| Crystal | Case | Theory | Remark | Formation energy with respect to the stoichiometric interface and N2 at 0 K, without corrections [eV per N added] |
|---|---|---|---|---|
| short-circuited Mo(110)/wurtzite Al0.67Sc0.33N(0001)/Mo(110) capacitor | 8 cation planes thick, ordered alloy with zigzag chains of the rarer cation, bcc Mo strained to fit the film, abrupt single-domain model, with 1/3 N added for each outermost cation at its top interface, polarized away from the top interface | PBEsol on r²SCAN+rVV10 geometries | not checked against measurements; an electrode reconstructed; includes any change in the interface's reconstruction | -1.12 |